Computed values

Compound  Space group  System  Functional  Remark  Isotropic ¹³⁹La hyperfine coupling a [MHz]  Axial ¹³⁹La hyperfine coupling b (A∥ = a + 2b) [MHz]
monoclinic ZrO2  P21/c  Cl on O's site next to La on Zr's site, charge +1, spin 1/2, on the O site with 3 Zr at a mean 2.09 Å, about C1 symmetry, nucleus: La with 6 O at 2.25 to 2.46 Å and 1 Cl at 2.84 Å, part of the defect, 3.75 Å from the atom with the most spin  PBEsol on HSE06 geometries  this charge is never the stable one; the isotropic part lacks core polarization  -0.25  -0.44
A-type La₂O₃  -  Ni_La center, charge -1, spin 1, about C3v symmetry, nucleus: La with 7 O at 2.33 to 2.80 Å, 3.32 Å from the atom with the most spin, mean of 3 alike  PBEsol on HSE06 geometries  hardly checked against measurements for such a metal; the isotropic part lacks core polarization  -1.80  0.23
monoclinic HfO₂  P2₁/c  La_Hf-C_O pair, charge -2, spin 1/2, on the O site with 4 Hf at a mean 2.20 Å, about C1 symmetry, nucleus: La with 6 O at 2.25 to 2.46 Å and 1 C at 2.37 Å, part of the defect, 2.37 Å from the atom with the most spin  PBEsol on HSE06 geometries  the isotropic part lacks core polarization  269  76.7
HfSiO4  I41/amd  La on Hf's site next to La on Hf's site, charge 0, spin 1, about C1 symmetry, nucleus: La with 8 O at 2.26 to 2.48 Å, part of the defect, 4.83 Å from the atom with the most spin  r²SCAN on HSE06 geometries  the defect's images may have set the spin's place; the isotropic part lacks core polarization  11.9  17.5